Computed values

Nb<sub>2</sub>Pt<sub>2</sub>Se<sub>3</sub>STe<sub>4</sub>, sheet by DFT (LDA) (remark: doubtful: the cells may differ in a second way, such as a distortion that only some of them made, so their differences needn't come from the stated change) -> electronic density of states near the Fermi level (within about 0.4 eV) 0.498 states/eV per atom